DFT results

Ga on In's site next to a vacancy of In in bixbyite In2O3 [Ia-3] was studied in PBE0, where its transition level above valence band (0/-1) equals 2.59 eV and its transition level above valence band (-1/-3) equals 2.61 eV.